{"compound": "am-SiO₂ with a surface OH concentration of 4.1 per nm²", "system": "C atom (in a molecule with no bond to the surface; bonded to 3 H and C) of intact adsorbed BuOH, adsorbed at a surface density of 0.69 × 10¹⁴ per cm²", "method": "HSE06 ΔSCF on r2SCAN+rVV10 geometries", "remark": "its lab check passed, but had no case like this; one small patch, and a learned potential made the glass; the surface is metastable, as it has a lower form", "C 1s core-level binding energy (CLBE, from the surface's pre-adsorption vacuum level, aligned to one measured peak) [eV]": 289.45}
{"compound": "amorphous Al2O3 on monolayer MoS2", "system": "mean line of the regular Al atoms inside the amorphous Al2O3 in a stack", "method": "r2SCAN ΔSCF on HSE06+D3(BJ) geometries", "remark": "one small model of the interface", "core-level Al 2p binding energy (from the valence band maximum of monolayer MoS2, calibrated to one measured line) [eV]": 73.14}
{"compound": "intermediate in the aqueous cleavage of the Si-Si bond of Si(SiH3)2(OH)-SiH3 (a cluster model of silicon) by HF with HCl", "system": "3 further explicit waters, etchant at 1 mol/L, its parts already together, associative path; at this point: adduct", "method": "B3LYP-D4/C-PCM", "distance between the central Si and the leaving Si [Å]": 2.449, "new Si–F bond length [Å]": 1.844, "angle between the newly bound group and the leaving group at the reaction center [degrees]": 175}
{"compound": "o-HfO₂", "space_group": "Pca2₁", "system": "vacancy–vacancy complex (VO–VO), ground-state structure at each charge state q", "method": "hybrid DFT (HSE06)", "remark": "not checked against measurements", "ΔE^f (q = 0, hydrostatic, ΔV/V0 = -1.5%) [meV]": -94, "ΔE^f (q = 0, hydrostatic, ΔV/V0 = +1.5%) [meV]": 78, "strain-induced shift in formation energy under -2% in-plane biaxial strain on (001), charge state q = 0 [meV]": -108, "strain-induced shift in formation energy under +2% in-plane biaxial strain on (001), charge state q = 0 [meV]": 6, "change in defect formation energy at -1% strain under uniaxial stress along [100], charge state 0 [meV]": -13, "change in defect formation energy at +1% strain under uniaxial stress along [100], charge state 0 [meV]": 4}
{"compound": "2H-MoSe₂", "space_group": "P6₃/mmc", "system": "Cr incorporated on the Mo sublattice (CrMo)", "method": "r2SCAN+rVV10", "Q_Bader(Cr), q = -1 [e]": 1.10}
{"compound": "clean Si(001)-2×1", "system": "band of the Si-H stretch of SiH2 bonded to C and Si (2 modes per cell) at the reacting site after the step SiH3CH3(g) → SiH2CH3* + H* (at the two atoms of one dimer (bare Si and bare Si)), 2.4 nm² cell", "method": "r2SCAN+rVV10", "remark": "the product may have lower forms", "harmonic band position averaged over modes with intensities as weights [cm⁻¹]": 2175, "Morse-corrected vibrational frequency [cm⁻¹]": 2096, "harmonic vibrational frequency upon H-to-D isotopic substitution [cm⁻¹]": 1563}
{"compound": "bare Cu(111)", "system": "reaction Ru(EtCp)2 → Ru(EtCp)* + EtCp* (Ru(EtCp)2 = bis(ethylcyclopentadienyl)ruthenium) at a full inhibitor layer of aniline (bound by aniline → C6H6N* + ½ H2; 5.4 per nm²), 1.48 nm² cell", "method": "r2SCAN+rVV10", "remark": "not checked against measurements; a surface atom is drawn up, over an unknown barrier; from a constrained structure, not a true saddle", "transition-state energy referenced to the reactants at infinite separation [eV]": 3.39, "activation barrier from the adsorbed state [eV]": 3.87, "transition-state energy difference between the inhibited and uninhibited surfaces (inhibited − uninhibited, each at its best site) [eV]": 3.53}
{"compound": "gaseous VCl3(OEt)", "system": "name: trichloro(ethoxo)vanadium", "method": "binary-encounter-Bethe (BEB) theory on Hartree-Fock orbitals with an ωB97M-V threshold", "remark": "not checked against measurements; Hartree-Fock's electronic state may differ from DFT's", "total ionization cross section at an incident electron energy of 10 eV [Å²]": 0.0784, "total ionization cross section at an incident electron energy of 12 eV [Å²]": 0.270, "total ionization cross section at an incident electron energy of 15 eV [Å²]": 1.52, "total ionization cross section at an incident electron energy of 20 eV [Å²]": 5.55, "total ionization cross section at an incident electron energy of 30 eV [Å²]": 11.4, "total ionization cross section at an incident electron energy of 50 eV [Å²]": 16.6}
{"compound": "isolated neutral Mn–Nb atom pair", "system": "unrestricted formalism, lowest electronic state obtained", "method": "scalar-relativistic ωB97M-V", "remark": "unlike r2SCAN's", "net number of unpaired electrons at 0.4 Å": 0.00}
{"compound": "clean TiN (100) facet", "system": "reaction WCl5 → WCl4* + Cl* at a full inhibitor layer of aniline (bound by aniline → C6H6N* + ½ H2; 4.5 per nm²), cell footprint 1.78 nm², gas pressure set to 10 Pa", "method": "transition-state theory on rev-vdW-DF2//r2SCAN+rVV10", "remark": "not checked against measurements; from a constrained structure, not a true saddle; its electronic state is in doubt; the adsorbed precursor is ionized, so this holds only at about one per cell; the top may be a constrained point on the way into the layer; with estimated vibrations", "log10 of the first-order rate constant for reaction of the adsorbed species, in s⁻¹, at 400 °C": -0.1}
{"compound": "(2×2)-O/Ru(0001) with 1/4 ML of O at hcp sites", "system": "reaction Ru(EtCp)2 → Ru(EtCp)* + EtCp* (Ru(EtCp)2 = bis(ethylcyclopentadienyl)ruthenium), slab cell with a surface area of 1.01 nm²", "method": "rev-vdW-DF2//r2SCAN+rVV10", "remark": "r2SCAN+rVV10 missed its lab check on barriers; a structure isn't fully relaxed; the saddle may be that of another motion", "transition-state energy referenced to the reactants at infinite separation [eV]": 0.56}
{"compound": "Heusler AlNbRu₂", "method": "r2SCAN with spin–orbit coupling", "remark": "not checked against measurements; it has a gap in HSE06, so may be no metal", "electron-phonon mass enhancement parameter λ": 0.0402, "transport electron-phonon coupling constant λtr": 0.0388, "ωln (log-averaged phonon frequency) [meV]": 22.2}